Computed values

1. polar orthorhombic (Pca21) HfO2 with Ba on 3.12% of the cation sites and Nb on 6.25% of the cation sites, stress-free, one quasi-random Hf29Nb2BaO64 cell, uniform polarization reversal through the tetragonal structure: r²SCAN+rVV10 mean displacement of the anion sublattice relative to the cation sublattice 0.579 angstrom, path-averaged Z* per anion -1.95 e
2. wurtzite GaN co-doped with Zn (12.5% of cation sites) and Ge (12.5% of cation sites), zero stress, one Ga36Zn6Ge6N48 SQS supercell, coherent switching path through the planar layered-hexagonal structure: r²SCAN+rVV10 mean displacement of the anion sublattice relative to the cation sublattice 1.279 angstrom, path-averaged Z* per anion -2.98 e
3. polar Pca2₁ phase of HfO2 with 6.25 cat.% Mg and compensating vacancies on 3.12% of O sites, (111) film, -2% biaxial strain, Hf30Mg2O62 SQS cell, homogeneous polarization switching with polar and spacer layers interchanged: r²SCAN+rVV10 mean displacement of the anion sublattice relative to the cation sublattice 0.511 angstrom, path-averaged Z* per anion -1.96 e
4. polar orthorhombic (Pca21) Hf0.25Zr0.75O2 with Mg on 3.12% of the cation sites and compensating vacancies on 1.56% of the O sites, stress-free, one quasi-random Zr24Hf7MgO63 cell, uniform polarization reversal through the tetragonal structure: r²SCAN+rVV10 mean displacement of the anion sublattice relative to the cation sublattice 0.537 angstrom, path-averaged Z* per anion -1.96 e
5. Ti-alloyed polar Pca2₁ HfO2 with Ti on 12.5% of cation sites, (001) film, +2% biaxial strain, Hf28Ti4O64 SQS cell, homogeneous polarization switching with polar and spacer layers interchanged: r²SCAN+rVV10 mean displacement of the anion sublattice relative to the cation sublattice 0.446 angstrom, path-averaged Z* per anion -1.85 e
6. wurtzite AlN with Ca on 8.33% of the cation sites and Ti on 8.33% of the cation sites, (0001) film at +1% biaxial strain, one quasi-random Al40Ca4Ti4N48 cell, uniform polarization reversal through the layered hexagonal structure: r²SCAN+rVV10 mean displacement of the anion sublattice relative to the cation sublattice 1.109 angstrom, path-averaged Z* per anion -3.05 e
7. polar orthorhombic (Pca21) HfO2 with Ca on 3.12% of the cation sites and Mo on 3.12% of the cation sites, stress-free, one quasi-random Hf30CaMoO64 cell, uniform polarization reversal with the polar and spacer layers swapping roles: r²SCAN+rVV10 mean displacement of the anion sublattice relative to the cation sublattice 0.568 angstrom, path-averaged Z* per anion -1.95 e
8. polar Pca2₁ phase of Hf0.5Zr0.5O2 with 6.25 cat.% Tm and compensating vacancies on 1.56% of O sites, no applied stress, one quasirandom Hf15Zr15Tm2O63 supercell, single-domain homogeneous reversal, Pbcm-mediated, O crossing from one side of the cation planes to the other: r²SCAN+rVV10 mean displacement of the anion sublattice relative to the cation sublattice 0.704 angstrom, path-averaged Z* per anion -2.02 e
9. polar orthorhombic (Pca21) HfO2 with La on 6.25% of the cation sites and compensating vacancies on 1.56% of the O sites, (111) film at -1% biaxial strain, one quasi-random Hf30La2O63 cell, uniform polarization reversal with the polar and spacer layers swapping roles: r²SCAN+rVV10 mean displacement of the anion sublattice relative to the cation sublattice 0.551 angstrom, path-averaged Z* per anion -1.94 e
10. polar Pca2₁ HfO2 with cation-site Y and anion-site H fractions of 6.25% and 3.12% respectively, stress-free, one Hf30Y2O62H2 SQS, homogeneous ferroelectric reversal along the tetragonal-mediated path: r²SCAN+rVV10 mean displacement of the anion sublattice relative to the cation sublattice 0.554 angstrom, path-averaged Z* per anion -1.88 e
11. polar Pca2₁ phase of ZrO2 with 3.12 cat.% Zn and compensating vacancies on 1.56% of O sites, ε = -2% (biaxial), (001) film, Zr31ZnO63 SQS supercell, uniform P reversal along the tetragonal-mediated path: r²SCAN+rVV10 mean displacement of the anion sublattice relative to the cation sublattice 0.572 angstrom, path-averaged Z* per anion -2.04 e
12. wurtzite Zn0.67Mg0.33O with Na on 8.33% of the cation sites and compensating vacancies on 4.17% of the O sites, zero stress, one Zn28Mg16Na4O46 SQS supercell, coherent switching path through the planar layered-hexagonal structure: r²SCAN+rVV10 mean displacement of the anion sublattice relative to the cation sublattice 1.129 angstrom, path-averaged Z* per anion -2.01 e
13. Ti-alloyed polar Pca2₁ HfO2 with Ti on 6.25% of cation sites, (001) film, 0% biaxial strain, Hf30Ti2O64 SQS cell, homogeneous polarization switching with polar and spacer layers interchanged: r²SCAN+rVV10 mean displacement of the anion sublattice relative to the cation sublattice 0.566 angstrom, path-averaged Z* per anion -1.95 e
14. polar orthorhombic (Pca21) ZrO2 with Ca on 3.12% of the cation sites and Nb on 6.25% of the cation sites, stress-free, one quasi-random Zr29Nb2CaO64 cell, uniform polarization reversal through the tetragonal structure: r²SCAN+rVV10 mean displacement of the anion sublattice relative to the cation sublattice 0.576 angstrom, path-averaged Z* per anion -1.98 e
15. polar Pca2₁ phase of HfO2 with 3.12 cat.% Be and compensating vacancies on 1.56% of O sites, (001) film, +2% biaxial strain, Hf31BeO63 SQS cell, homogeneous polarization switching with polar and spacer layers interchanged: r²SCAN+rVV10 mean displacement of the anion sublattice relative to the cation sublattice 0.458 angstrom, path-averaged Z* per anion -1.91 e
16. wurtzite GaN co-doped with Ca (8.33% of cation sites) and Ti (8.33% of cation sites), uniform switching path through layered-hexagonal, (0001) film, ε_biax = +2%, one quasirandom Ga40Ca4Ti4N48 cell: r²SCAN+rVV10 mean displacement of the anion sublattice relative to the cation sublattice 1.169 angstrom, path-averaged Z* per anion -3.10 e